Calculated properties

compound & system & theory & remark & mean length of the stretching bonds [Å] \\
\hline
α-cristobalite SiO2(101) surface with 4.9 single silanol groups per nm² & band of the O-H stretch of OH bonded to Hf and Si (one mode per cell) at the reacting site after the step O-HfBr3* + H2O → O-HfBr2(OH)* + HBr (earlier: HfBr4 binds at O-H and loses Br as HBr), supercell cross-section 1.6 nm² & rev-vdW-DF2 & the product may have lower forms & 0.976 \\